Computed values

| Compound | System | Functional | Remark | Segregation energy at the preferred site with respect to the substitutional position in bulk Cu (negative = exothermic) [eV] |
|---|---|---|---|---|
| Se segregated at the Σ9 (221)[1-10] symmetric tilt grain boundary in fcc Cu | Γ = 1/0.77 atoms/nm² | DFT-r2SCAN | this method missed its lab check | -0.64 |